Simulation summary

[HSE] hydrogen silsesquioxane in P321, no. 150: calculated VBM–CBM gap = 8.32 eV
[r2SCAN+rVV10] Be3P4Sb2 in I-4m2, no. 119: calculated VBM–CBM gap = 0.64 eV
[HSE] LiPN2 in I-42d: calculated VBM–CBM gap = 5.13 eV
[HSE] alpha-zinc silicate: calculated VBM–CBM gap = 4.78 eV [lab value: band gap 5.4 eV (willemite)]